Computed values

Compound, System, Functional, Remark, Net Rh growth per cycle (400 °C) [atoms/nm²]
thermal atomic layer deposition of Rh on Rh(100) using [RhCl(PF₃)₂]2 and N₂H₄, "doses: 10 Pa for 2 s then 100 Pa for 10 s, with 5 s purges", a mean-field microkinetic model on RPBE//rev-vdW-DF2 (worse than guessing on published processes), "this model missed its lab check; unlimited, CVD-like growth from an endless supply of gas", 12